Simulation summary

rev-vdW-DF2 run on reaction Mo((CH3)3CN)2(N(CH3)2)* → Mo((CH3)3CN)2* + N(CH3)2* on Si-terminated tetragonal MoSi2(112) (remark: this method missed its lab check; the barrier may be too low, as DFT didn't follow the whole path) finished: forward barrier Ea,fwd, referenced to the adsorbed reactant = 0.38 eV
r2SCAN+rVV10//rev-vdW-DF2 run on reaction Al(iPr-amd)I* → Al(iPr-amd)* + I* on Al-terminated θ-CuAl2(001), iPr-amd: N,N'-diisopropylacetamidinate (remark: the same calculation in rev-vdW-DF2 missed its lab check) finished: forward barrier Ea,fwd, referenced to the adsorbed reactant = 0.26 eV